DFT-r2SCAN gives an O atom (bonded to 1 Ga and 2 Zn; 3.71 Å from the defect) at interstitial H (charge +1; as a hydroxyl; nearest metals Ga at 2.4 Å, Zn at 2.5 Å, Zn at 2.7 Å, Zn at 2.7 Å and Zn at 3.2 Å) in a-InGaZnO4 (low density, 4.75 g/cc) (remark: not checked against measurements; a learned potential made the glass; without the cell's charged background, about 0.2 eV higher per unit of positive charge; with the core hole its sign may differ) an O 1s BE shift (initial state only) vs. mean O BE of the defect-free film of -0.21 eV and an O 1s binding energy shift in the initial-state approximation, relative to the same atom without the defect of 0.14 eV.